Simulation summary

Boltzmann equation in r²SCAN+U run on MgNiO2 (R-3m), temperature: 300, grain: 20 (remark: without scattering by spins) finished: κl,avg (300 K, phonon BTE, r2SCAN+U) = 25.81 W/m·K, lowest directional κL at 300 K (r2SCAN+U, phonon BTE) = 22.67 W/m·K, κL,max/κL,min at 300 K from the r²SCAN+U phonon BTE = 1.21, mean phonon thermal conductivity κph at 300 K and 20 nm grain size calculated using r2SCAN with a Hubbard U correction = 9.7 W/m·K
r²SCAN+rVV10 run on Sr11Bi4Sb6 (I4/mmm) finished: net magnetization = 0.00 Bohr magnetons per atom
isotropic Eliashberg theory in r²SCAN run on Ti4NbC3N2 (R3m), spin-orbit: if heavy finished: isotropic Eliashberg Tc (r2SCAN, SOC-corrected where applicable) = 7.1 K
r2SCAN run on HfBeGe (P63/mmc) finished: r2SCAN resistivity of a square wire of width 8 nm at 300 K = 64.5 μΩ·cm
r²SCAN+rVV10 run on TaBSe3 (P3m1) finished: volume = 18.7 Å³/atom
r2SCAN run on ZnScSe (P4/nmm) finished: G-modulus = 36 GPa, Young's modulus of elasticity = 92 GPa
r2SCAN run on ScCr2Nb3O12 (P2/c) finished: G-modulus = 78 GPa, Young's modulus of elasticity = 207 GPa
Meep, on r²SCAN run on Zr2OsIrSb2 (P-4m2) finished: wire grid polarizer contrast ratio at 365 nm = 51.9 dB, wire grid polarizer transmission (365 nm) = 59 %
r²SCAN+rVV10 run on HgCd2ZnSe4 (I-42m) finished: bulk elastic modulus = 57 GPa
DD-r²SCANH with spin-orbit coupling run on Cs2RbGaOS2 (P21/c) finished: calculated bandgap energy = 4.88 eV
HSE06 run on KGeSb (R3m) finished: calculated minimum direct band gap = 0.91 eV
r2SCAN run on PrNi2Pd2Al (Cmmm) finished: volume = 16.2 Å³/atom
r2SCAN run on gallium nitride (P6cc) finished: net magnetization = 0.00 Bohr magnetons per atom
r2SCAN run on Cs2NaErF6 (Fm-3m), (111) surface finished: surface energy γ = 0.41 J m⁻²
r2SCAN run on BeGa2GeN4 (Pmn21) finished: r2SCAN-BTE phonon thermal conductivity at 300 K, maximised over all directions = 67.53 W/m·K, lattice thermal conductivity enhancement on isotopic purification at 300 K (r2SCAN) = 12.6 %
G0W0 from r²SCAN, with spin-orbit coupling where it matters, averaged at 300 K, over all directions run on WTeSe (P-3m1) finished: average electron effective mass (G0W0) = 0.53 m_0